Computed values

## ordered AgAlTe0.5Se1.5 (space group C2)
HSE06 results
mixing enthalpy with respect to I-42d AgAlTe2 and I-42d AgAlSe2: 9.884 meV per atom